Calculated properties

[r2SCAN meta-GGA] Al₂La₆O [Fm3̄m], +1.5% uniaxial strain along [110] (remark: without LO-TO splitting): highest phonon wavenumber at q = 0 (without LO–TO splitting) = 275 1/cm
[r2SCAN meta-GGA] Hf3TaBi2P2 [P3m1]: crystal density = 11.96 g/cc, average distance from each atom to its closest neighbor = 2.644 Å, unit-cell edge length a = 3.815 Å, unit-cell parameter c = 13.17 Å, average distance from the Ta site to its 3 nearest neighbors = 2.485 Å
[MACE-MPA-0 (machine-learned potential)] Hg₂STe₃Zn₂ [R3m]: lowest optical-branch frequency at the BZ center (negative for an imaginary mode) = 22.03 1/cm
[GW (G0W0 from HSE06)] Zr3N4 [R-3m], -0.8% biaxial strain in the (0001) plane: calculated E_g (direct) = 1.905 eV; vs measured: unstrained Zr3N4 (cubic Th3P4 type, I-43d): band gap = 1.6 eV (direct; spectroscopy combined with theory, soft X-ray spectroscopy)